Compound  Symmetry  Case  Functional  Remark  Result
monoclinic HfO2(001) on amorphous SiO2  -  Hf atom (bonded to 5 O at 1.92 to 2.18 Å; 3.6 Å from the defect's centre; 1.2 Å into the monoclinic HfO2 from the interface) at an O vacancy (charge +2; 3.4 Å into the monoclinic HfO2 from the interface) in a stack  PBEsol ΔSCF on HSE06 geometries  atoms' shifts narrowly missed their lab check; one small model of the interface; atoms move off their sites; the defect has rebonded away from its first site; the frozen core made Hf's shifts 21% too large in test molecules  Hf 4f CLS vs. the average BE in the defect-free m-HfO2 interior 1.03 eV; initial-state contribution to the Hf 4f core-level shift relative to the average line inside defect-free monoclinic HfO2 0.89 eV; Hf 4f core-level shift due to final-state effects, taking as reference the mean line inside the defect-free monoclinic HfO2 layer 0.14 eV
monoclinic HfO2  P21/c, monoclinic  F_O–Sr_Hf center, charge -1, on the O site with 3 Hf at 2.04 to 2.14 Å, atom: Hf with 6 O at 2.04 to 2.22 Å and 1 F at 2.07 Å, 2.1 Å from the defect  HSE06 ΔSCF on r2SCAN geometries  such values missed their lab check, which had only other elements; the frozen core may make Hf's shifts 10 to 20% too large  change in hafnium 4f binding energy from its perfect-crystal value 0.12 eV
Pt(111)/m-HfO2(010)/Pt(111) MIM stack  -  Hf atom (bonded to 7 O at 2.03 to 2.57 Å; bonded to the added O; 2.9 Å into the monoclinic HfO2(010) from the electrode's outer plane) at interstitial O (1.9 Å into the monoclinic HfO2(010) from the electrode's outer plane) in a stack  r2SCAN ΔSCF  atoms' shifts narrowly missed their lab check; one small model of the interface; the frozen core made Hf's shifts 21% too large in test molecules  E_B(Hf 4f, with defect) − E_B(Hf 4f, same atom without defect) -0.20 eV
HfO2/nitrided SiO2/Si(001)  -  Hf atom (bonded to 5 O at 1.94 to 2.21 Å; 3.8 Å into the amorphous HfO2 from the SiO2/HfO2 interface nearest the channel's upper face) in a stack  PBEsol ΔSCF on HSE06 geometries  atoms' shifts narrowly missed their lab check; one small model of the interface; a final state kept from drawing electrons into an empty level; the frozen core made Hf's shifts 21% too large in test molecules  Hf 4f binding energy shift relative to the average inside the amorphous HfO2 -0.28 eV; initial-state (IS) term of the Hf 4f core-level shift (CLS) with the mean line inside the amorphous HfO2 taken as zero -0.35 eV; Hf 4f final-state shift vs. the mean BE inside the a-HfO2 layer 0.07 eV
HfO2/SiO2 bilayer on (001)-oriented Si0.75Ge0.25 epitaxially strained to the Si lattice  -  Hf atom (bonded to 8 O at 2.08 to 2.46 Å; 2.1 Å into the amorphous HfO2 from the SiO2/HfO2 interface nearest the channel's upper face) in a stack  r2SCAN ΔSCF on HSE06 geometries  atoms' shifts narrowly missed their lab check; one small model of the interface; the alloy is an ordered stand-in; a final state kept from drawing electrons into an empty level; the frozen core made Hf's shifts 21% too large in test molecules  Hf 4f binding energy shift relative to the average inside the amorphous HfO2 0.35 eV
HfO2 on InGaZnO4 (both amorphous)  -  Hf atom (bonded to 5 O at 2.05 to 2.12 Å; 2.1 Å from the defect's centre; 1.3 Å into the amorphous HfO2 from the interface) at an O vacancy (charge 0; 1.8 Å into the amorphous HfO2 from the interface) in a stack  HSE06 ΔSCF  atoms' shifts narrowly missed their lab check; one small model of the interface; this charge may be bound only by the small cell; the frozen core made Hf's shifts 21% too large in test molecules  E_B(Hf 4f, with defect) − E_B(Hf 4f, same atom without defect) -0.72 eV
monolayer MoS2 capped with amorphous HfO2  -  Hf atom (bonded to 5 O at 2.03 to 2.27 Å and 1 S at 2.48 Å; 2.0 Å from the defect's centre; 2.2 Å into the amorphous HfO2 from the interface) at an O vacancy (charge 0; 1.1 Å into the amorphous HfO2 from the interface) in a stack  HSE06 ΔSCF on HSE06+D3(BJ) geometries  atoms' shifts narrowly missed their lab check; one small model of the interface; includes a wider rearrangement of the stack; atoms move off their sites; the frozen core made Hf's shifts 21% too large in test molecules  E_B(Hf 4f, with defect) − E_B(Hf 4f, same atom without defect) 0.11 eV
ordered Hf0.5Zr0.5O2  Pc, monoclinic  La_Hf–N_O center, polar orthorhombic phase, Hf and Zr in alternate (001) planes, charge 0, on the O site with 2 Hf at 2.12 to 2.24 Å and 2 Zr at 2.15 to 2.26 Å, atom: Hf with 6 O at 2.00 to 2.24 Å and 1 N at 2.14 Å, 2.1 Å from the defect  HSE06 ΔSCF on r2SCAN geometries  such values missed their lab check, which had only other elements; the frozen core may make Hf's shifts 10 to 20% too large  change in hafnium 4f binding energy from its perfect-crystal value -0.30 eV
beta-Si3N4  -  Hf_Si–Hf_Si center, charge 0, atom: Hf with 5 N at 1.98 to 2.87 Å, part of the defect  HSE06 ΔSCF on r2SCAN geometries  such values missed their lab check, which had only other elements; the frozen core may make Hf's shifts 10 to 20% too large  ΔE_B(Hf 4f) relative to Hf_Si (q = 0) -0.04 eV
HfO2 on In3GaZn2O8 (both amorphous)  -  Hf atom (bonded to 5 O at 1.90 to 2.12 Å; 2.2 Å from the defect's centre; 1.6 Å into the amorphous HfO2 from the interface) at an O vacancy (charge +2; 0.5 Å into the amorphous In3GaZn2O8 from the interface) in a stack  r2SCAN ΔSCF on HSE06 geometries  atoms' shifts narrowly missed their lab check; one small model of the interface; includes a wider rearrangement of the stack; the frozen core made Hf's shifts 21% too large in test molecules  ΔBE(Hf 4f) vs. the interior mean of defect-free amorphous HfO2 0.25 eV
orthorhombic Hf0.5Zr0.5O2(100) slab supported on non-crystalline SiO2  -  Hf atom (bonded to 6 O at 2.06 to 2.30 Å; 2.1 Å from the defect's centre; 4.0 Å into the orthorhombic Hf0.5Zr0.5O2 from the interface) at an O vacancy (charge -2; 4.5 Å into the orthorhombic Hf0.5Zr0.5O2 from the interface) in a stack  PBEsol ΔSCF on HSE06 geometries  atoms' shifts narrowly missed their lab check; one small model of the interface; the alloy is an ordered stand-in; the frozen core made Hf's shifts 21% too large in test molecules  E_B(Hf 4f, with defect) − E_B(Hf 4f, same atom without defect) -0.88 eV; initial-state component of the Hf 4f CLS vs. the same atom in the defect-free cell -0.29 eV; final-state (screening) contribution to the Hf 4f binding energy shift relative to the same atom in the defect-free structure -0.59 eV
amorphous HfO2 on amorphous Al2O3  -  Hf atom (bonded to 6 O at 2.05 to 2.26 Å; 2.6 Å from the defect's centre; 3.4 Å into the amorphous HfO2 from the interface) at an O vacancy (charge 0; 5.1 Å into the amorphous HfO2 from the interface) in a stack  r2SCAN ΔSCF on HSE06 geometries  atoms' shifts narrowly missed their lab check; one small model of the interface; the frozen core made Hf's shifts 21% too large in test molecules  E_B(Hf 4f, with defect) − E_B(Hf 4f, same atom without defect) -0.68 eV
HfO2 on InGaZn4O7 (both amorphous)  -  Hf atom (bonded to 5 O at 2.03 to 2.46 Å and 1 N at 2.08 Å; bonded to the added N; 0.3 Å into the amorphous HfO2 from the interface) at an O vacancy with added N (charge -1; 0.9 Å into the amorphous InGaZn4O7 from the interface) in a stack  PBEsol ΔSCF on HSE06 geometries  atoms' shifts narrowly missed their lab check; one small model of the interface; the frozen core made Hf's shifts 21% too large in test molecules  E_B(Hf 4f, with defect) − E_B(Hf 4f, same atom without defect) -0.40 eV; initial-state component of the Hf 4f CLS vs. the same atom in the defect-free cell -0.31 eV; final-state (screening) contribution to the Hf 4f binding energy shift relative to the same atom in the defect-free structure -0.09 eV
monolayer WSe2 capped with amorphous HfO2  -  Hf atom (bonded to 7 O at 2.05 to 2.54 Å and 1 F at 2.08 Å; bonded to the added F; 3.0 Å into the amorphous HfO2 from the interface) at an O dangling bond (backed by two Hf) with F in place of the O (charge 0; 1.4 Å into the amorphous HfO2 from the interface) in a stack  HSE06 ΔSCF on HSE06+D3(BJ) geometries  atoms' shifts narrowly missed their lab check; one small model of the interface; the frozen core made Hf's shifts 21% too large in test molecules  ΔBE(Hf 4f) vs. the interior mean of defect-free amorphous HfO2 0.95 eV
monoclinic HfO2(010) sandwiched between TiN(001) electrodes with an excess of 7.5 O atoms/nm²  -  Hf atom (bonded to 7 O at 2.05 to 2.40 Å and 1 F at 2.69 Å; bonded to the added F; 3.2 Å into the monoclinic HfO2(010) from the electrode's outer plane) at interstitial F (0.6 Å outside the electrode's outer plane) in a stack  r2SCAN ΔSCF  atoms' shifts narrowly missed their lab check; one small model of the interface; includes a wider rearrangement of the stack; atoms move off their sites; the shift's zero is unsure by a few tenths of an eV; the frozen core made Hf's shifts 21% too large in test molecules  Hf 4f CLS vs. the average BE 3–5.5 Å from the metal in defect-free m-HfO2(010) -0.11 eV
amorphous HfO2 on monolayer WS2  -  Hf atom (bonded to 5 O at 1.92 to 2.19 Å; 2.5 Å from the defect's centre; 6.7 Å into the amorphous HfO2 from the interface) at an O vacancy (charge +2; 5.2 Å into the amorphous HfO2 from the interface) in a stack  PBEsol ΔSCF on HSE06+D3(BJ) geometries  atoms' shifts narrowly missed their lab check; one small model of the interface; includes a wider rearrangement of the stack; the frozen core made Hf's shifts 21% too large in test molecules  ΔBE(Hf 4f) vs. the interior mean of defect-free amorphous HfO2 0.70 eV; Hf 4f core-level shift in the initial-state approximation, relative to the average for atoms inside the amorphous HfO2 in the absence of the defect 0.67 eV; final-state contribution to the Hf 4f core-level shift relative to the mean line inside defect-free amorphous HfO2 0.03 eV
bixbyite In2O3  Ia-3, cubic  Hf_In–N_O center, charge 0, on the In site with 6 O at 2.13 to 2.23 Å, atom: Hf with 1 N at 2.07 Å and 5 O at 2.07 to 2.21 Å, part of the defect  HSE06 ΔSCF on r2SCAN geometries  such values missed their lab check, which had only other elements; the frozen core may make Hf's shifts 10 to 20% too large  ΔE_B(Hf 4f) relative to Hf_In (q = +1) -0.86 eV